First-principles data

- CaZn2S2Se (Imm2): GLLB-SC (remark: doubtful) orientationally averaged effective hole mass (harmonic average) 0.896 m0
- cubic Tl2SiF6 (Fm-3m): rev-vdW-DF2 orientationally averaged effective hole mass (harmonic average) 1.133 m0